First-principles data

ZrGeSi2O8 [I-4, tetragonal], (001) biaxial strain, ε = +0.75%
functional: rigid-ion Morse (force field)
elastic strain energy: 2.023 meV/atom
mean in-plane stress (negative in compression): 4.355 GPa

SiGe [P63mc, hexagonal], (0001) biaxial strain, ε = -3%
functional: PET-OMat-S (machine-learned potential)
elastic strain energy: 23.07 meV/atom
mean in-plane stress (negative in compression): -5.905 GPa

Ni3Fe [R-3m, rhombohedral], (0001) biaxial strain, ε = -1%
functional: EAM (force field)
elastic strain energy: 2.599 meV/atom
mean in-plane stress (negative in compression): -3.883 GPa

HInO2 [Pmn21], -2.4% biaxial strain in the (001) plane
functional: PET-OMat-S (machine-learned potential)
elastic strain energy: 8.405 meV/atom
mean in-plane stress (negative in compression): -5.592 GPa

PbZrO3 [Amm2, orthorhombic], uniaxial strain ε = -0.75% along [010]
functional: PBEsol
elastic strain energy: 0.501 meV/atom
stress along the uniaxial loading direction (positive for tension): -1.349 GPa

rutile MgF2 [P42/mnm], -2.4% biaxial strain in the (001) plane
functional: PET-OMAD-S (machine-learned potential)
elastic strain energy: 7.588 meV/atom
mean in-plane stress (negative in compression): -4.739 GPa

Ti4NbN5 [C2/m, monoclinic], uniaxial strain ε = -1% along [100]
functional: PET-OMAD-S (machine-learned potential)
elastic strain energy: 0.913 meV/atom
stress along the uniaxial loading direction (positive for tension): -3.062 GPa

CuAu-I ordered InGaAs2, uniaxially strained by +3% along [110], zero transverse strain
functional: AM05
elastic strain energy: 5.986 meV/atom
stress along the uniaxial loading direction (positive for tension): 2.552 GPa

WS2, sheet, +1% biaxial strain in its plane
functional: revPBE
elastic strain energy: 2.731 meV/atom
average in-plane stress (tensile positive): 1.661 N/m

Sc5AlN6 [C2/m, monoclinic], uniaxially strained by +2.25% along [100], zero transverse strain
functional: r2SCAN
elastic strain energy: 7.366 meV/atom
stress along the uniaxial loading direction (positive for tension): 9.876 GPa

L10 PtZn, (001) biaxial strain, ε = +1%
functional: SevenNet-l3i5 (machine-learned potential)
elastic strain energy: 1.691 meV/atom
mean in-plane stress (negative in compression): 1.815 GPa

CdHgZnTe3 [Imm2, orthorhombic], (001)-plane biaxial strain: +3%, cell clamped out of plane
functional: PBEsol
elastic strain energy: 15.42 meV/atom
mean in-plane stress (negative in compression): 2.497 GPa

Hf2ZrSe6 [P-3m1], +1.6% biaxial strain in the (0001) plane
functional: rev-vdW-DF2
elastic strain energy: 5.471 meV/atom
mean in-plane stress (negative in compression): 2.094 GPa

WMoRu6 [P-6m2, hexagonal], (0001) biaxial strain, ε = -2%
functional: PET-OMat-S (machine-learned potential)
elastic strain energy: 14.70 meV/atom
mean in-plane stress (negative in compression): -10.45 GPa

WMo [Cmmm, orthorhombic], (100) biaxial strain, ε = +2%
functional: r2SCAN
remark: doubtful: it includes the strain energy of another functional's geometry
elastic strain energy: 7.949 meV/atom

CoNiB [Fmmm, orthorhombic], (100) biaxial strain, ε = -3.6%
functional: SevenNet-0 (machine-learned potential)
elastic strain energy: 26.93 meV/atom
mean in-plane stress (negative in compression): -14.49 GPa